Computed values

formula & symmetry & measured & theory & remark & ΔH_f [eV atom⁻¹] \\
\hline
Ag8Cu & C2/m & - & SG4 & doubtful: it includes the strain energy of another functional's geometry & 0.0 \\
CaCdPH & P6₃mc & - & GGA-PBEsol & - & -0.6 \\
zinc lanthanum carbide ZnLa₂C₂ & I4/mmm & - & HSE & doubtful: it includes the strain energy of another functional's geometry & 0.0 \\
SrH2 & P63/mmc & SrH2 (Pnma): formation enthalpy -179.9 kJ/mol (298 K) & SevenNet-l3i5 (machine-learned potential) & - & -0.5 \\
hafnium titanium nickel silicide HfTiNi₂Si₂ & R3m & - & HSE & - & -0.8 \\
intermetallic Zr₃Au₂In & P4/mmm & - & PET-MAD-S 1.6 (machine-learned potential) & - & -0.5 \\
intermetallic Co₇Ni & P-6m2 & - & MACE-MPA-0 (machine-learned potential) & - & 0.0 \\
Ga₂SSeTe & Cm & - & HSE & - & -0.6 \\
hafnium zirconium phosphide HfZr₃P₄ & P-6m2 & - & optB88-vdW & doubtful: it includes the strain energy of another functional's geometry & -1.4 \\
pentacopper silicide (Cu₅Si) & C2/m & - & GGA-PBEsol & - & -0.1 \\
cobalt titanium vanadium oxide CoTi₂VO₆ & R3 & - & PBE+U & - & -2.8 \\
Hf₄Ir₃RhPt₄Zn₄ & P-43m & - & SCAN+rVV10 & - & -0.9 \\
zirconium gallium silicide Zr₄GaSi & I422 & - & HSE & - & -0.7 \\
MgPb₃S₃Se & R3m & - & WC & doubtful: it includes the strain energy of another functional's geometry & -0.8 \\
Na2IrBr5 & P4/mmm & - & r²SCAN & - & -1.0 \\
zirconium germanate (ZrGeO₄) & I-4m2 & - & GGA-PBEsol & - & -2.5 \\
Sr₃Zn₆Al₃SiGe₂ & C2 & - & r2SCAN-L & doubtful: it includes the strain energy of another functional's geometry & -0.4 \\
intermetallic CoPtAgCu & Pmm2 & - & r²SCAN & - & 0.1 \\
Sn₃Te₂Se & R32 & - & GGA-PBEsol & - & -0.2 \\
cesium sodium palladium selenide CsNaPdSe₂ & Imm2 & - & MACE-MPA-0 (machine-learned potential) & - & -0.8 \\
Sc₂Fe₄SiGeC₂ & Amm2 & - & r²SCAN & - & -0.3 \\
intermetallic Ta₅WRu₄ & P4/mmm & - & MS1 & doubtful: it includes the strain energy of another functional's geometry & -0.3 \\
intermetallic Cu₅NiAl₆ & Cmmm & - & GGA-PBEsol & - & -0.3 \\
La₅Se₄S & I4/mmm & - & r2SCAN+D4+SOC & doubtful: it includes the strain energy of another functional's geometry & -2.3 \\